aqueous equilibrium [Ni(H2O)6]²⁺ + P2O7⁴⁻ ⇌ [Ni(P2O7)(H2O)4]²⁻ + 2 H2O, ligand, in any protonation state: pyrophosphate by PBE0-D3(BJ)/SMD//B3LYP-D4 with 12 explicit outer waters (remark: the same calculation in ωB97M-V/SMD missed its lab check; the method's mean absolute error on like measurements is 2.2 log units) → log₁₀ K<sub>bind</sub> (25 °C) 15.0
α-quartz SiO2(0001) with 9.7 geminal silanols per nm², etch step (*O)Si(OH)3 + H2O(g) → *OH + Si(OH)4(g) (H2O breaking the last Si-O back bond, with a neighbouring group of the surface as the proton's relay; once the site has reacted with 1 H2O), 1.44 nm² cell by r2SCAN+rVV10 → Si-O distance at the transition state (a bond that the reaction forms) 1.74 Å, O-H distance at the transition state (a bond that the reaction forms, shorter of two) 1.07 Å, O-H distance at the transition state (a bond that the reaction forms, longer of two) 1.48 Å, O-H distance at the transition state (a bond that the reaction breaks, shorter of two) 1.06 Å, O-H distance at the transition state (a bond that the reaction breaks, longer of two) 1.42 Å, scissile Si–O bond length in the transition structure 1.85 Å
interstitial F at the coincidence interface of Al-terminated θ-CuAl2(001) with O-terminated α-quartz SiO2(0001), one solute atom per 1.08 nm², matched at 3:5 surface cells, rotated by 15°, SiO2 strained by 3.5% and -0.4% by RPBE (remark: the same calculation in r2SCAN missed its lab check; an idealized interface, with no sites tried inside the SiO2; the partner has distorted; the conductor would break within itself first; the fracture surfaces are metastable; the bare oxygen-rich face may have a lower form) → change in ideal work of separation per segregant atom, Rice-Wang thermodynamic model, segregant on the CuAl<sub>2</sub> fracture surface (negative if embrittling) 0.36 eV
Si vacancy with added 4 H near the interface of nitrided SiO2 on 4H-SiC(11-20), 2.2 Å into the 4H-SiC from interface 1 by HSE (remark: one site in one model; a nearby site is lower; a lower state of another sort isn't counted; not checked against measurements) → binding energy (positive if bound) relative to 4 separate atoms of interstitial H 6.8 Å into the 4H-SiC (Fermi level at the CBM of 4H-SiC) 9.37 eV